DFT results

compound & symmetry & system & experiment & method & result \\
\hline
beta-As2Te3 & R-3m & -1.6% biaxial strain in the (0001) plane & unstrained As2Te3 (monoclinic, C2/m): band gap = 1.0 eV (0 K) & HSE06+D3(BJ) & calculated lowest direct band-gap energy E$_{dir}$ 0.373 eV; strain-induced change in total energy 4.567 meV atom⁻¹; average in-plane stress (σ$_{xx}$ + σ$_{yy}$)/2 (tensile > 0) -1.906 GPa \\
Ti$_{2}$ZrS$_{3}$Se$_{3}$ & No. 156 & - & - & r2SCAN+D3(BJ) & calculated lowest direct band-gap energy E$_{dir}$ 0.382 eV \\
In3Ga2P3As2 & Imm2 & +2% biaxial strain in the (001) plane & - & HSE & calculated lowest direct band-gap energy E$_{dir}$ 1.053 eV; strain-induced change in total energy 6.243 meV atom⁻¹; average in-plane stress (σ$_{xx}$ + σ$_{yy}$)/2 (tensile > 0) 1.995 GPa \\
Fr$_{6}$O$_{2}$IBr & No. 187 & - & - & HSE12 & calculated lowest direct band-gap energy E$_{dir}$ 2.775 eV \\